First-principles data

sinoite (disilicon dinitride oxide), (010) face, 5.5 Å thick layer
functional: HSE06@PBE
ionization potential: 7.24 eV

rhombohedral bismuth selenide (R-3m), free-standing 2D crystal, N = 2 layers
functional: HSE06@PBE
ionization potential: 5.76 eV

Al3InGa2TeSe5, free-standing 2D crystal
functional: GGA-PBEsol
remark: doubtful
ionization potential: 5.84 eV

(11-20) trigonal ScYAlN3 surface (P3m1), 4.7 Å thick layer
functional: GGA-PBE
ionization potential: 3.37 eV

(11-20) rhombohedral ordered CdS0.5Se0.5 surface (R3m), 6.4 Å thick layer
functional: GGA-PBE
ionization potential: 5.77 eV

(11-20) rhombohedral In2Al3As4Sb surface (R3m), 8.5 Å thick layer
functional: GGA-PBE
ionization potential: 5.07 eV

ZnTiMoO6 (Cm), (010) surface, 3.7 Å film
functional: GGA-PBE
ionization potential: 7.39 eV

Na2CuInP2 (P-4m2), (001) surface, 7.1 Å film
functional: LDA
ionization potential: 2.50 eV

Ga2AlSb3 (C2221), (110) surface, 17.4 Å film
functional: GGA-PBEsol
ionization potential: 4.66 eV

(11-20) rhombohedral ordered Cs0.5Rb0.5H surface (R-3m), 6.4 Å thick layer
functional: PBE+D4
ionization potential: 2.86 eV

(10-10) trigonal Mg3Zn2CdTe6 surface (P31m), 20.1 Å thick layer
functional: r²SCAN
ionization potential: 5.77 eV

(100) tetragonal Ga3AsSb2 surface (I-4m2), 8.5 Å thick layer
functional: r²SCAN
ionization potential: 4.77 eV

(11-20) rhombohedral zinc silicon nitride surface (R3m), 4.6 Å thick layer
functional: PBEsol+D3(BJ)
ionization potential: 5.56 eV

monoclinic Sb6Se2Te7 (C2/m), free-standing 2D crystal, N = 2 layers
functional: LDA
ionization potential: 5.16 eV

(10-10) trigonal KAgBr2 surface (P-3m1), 14.7 Å thick layer
functional: HSE06@PBE
ionization potential: 6.43 eV

Mg4TeSe3 (R3m), (11-20) surface, 4.3 Å film
functional: GGA-PBE
ionization potential: 6.14 eV